r2SCAN+D4 gives monoclinic (SeCl₃)(SO₃Cl) in P2₁ a ΔEf of -0.78 eV/atom.

r2SCAN meta-GGA predicts that monoclinic Al(SO₄)(OH) in C2/c has a ΔEf of -2.00 eV/atom.

r2SCAN meta-GGA gives tetragonal Fe₂RhP in I4̄ a ΔEf of -0.36 eV/atom.

DFT (PBE) predicts that tetragonal LaMnO₄ in I4₁/a has a ΔEf of -2.39 eV/atom.

r2SCAN+rVV10 gives rhombohedral AcBiFe₂O₆ in R3 a ΔEf of -2.20 eV/atom.

r2SCAN meta-GGA gives BaMg2Rh2 in I4/mmm a ΔEf of -0.30 eV/atom.

r2SCAN meta-GGA predicts that tetragonal Ta₃WC₃ in P4/mmm has a ΔEf of -0.51 eV/atom.

DFT (PBE) gives tetragonal SrTcSi in P4/nmm a ΔEf of -0.32 eV/atom.

r2SCAN meta-GGA predicts that triclinic BaPtF₅ in P1̄ has a ΔEf of -2.69 eV/atom.

DFT (PBE) predicts that orthorhombic Rb₂NiS₂ in Immm has a ΔEf of -0.81 eV/atom.

r2SCAN meta-GGA gives monoclinic Li₄CuF₆ in C2/m a ΔEf of -2.75 eV/atom.

r2SCAN meta-GGA predicts that hexagonal Hf₉Re₂Al₃ in P6₃/mmc has a ΔEf of -0.24 eV/atom.

r2SCAN+rVV10 gives Cs5Rb3Ca4Cl16 in P4mm a ΔEf of -2.56 eV/atom.

DFT (PBE) gives Ba2LaTaO6 in P21/c a ΔEf of -3.09 eV/atom.

r2SCAN meta-GGA gives CsLiTe in P4/nmm a ΔEf of -1.26 eV/atom.

r2SCAN meta-GGA predicts that Zr3TaOs3Si2 in P-62m has a ΔEf of -0.71 eV/atom.